Q: What does PBE give for α′-Ag3In (Pm-3m, no. 221) (ε_[001] = +3%, uniaxial) (remark: doubtful: the k-mesh, or the interpolation on it, may be too coarse; without LO-TO splitting)?
A: The highest phonon wavenumber at q = 0 (without LO–TO splitting) is 141 1/cm.